Calculated properties

La2Ru3Si (lanthanum ruthenium silicide) [R-3m]; DFT (r2SCAN); enthalpy of formation -0.4 eV/atom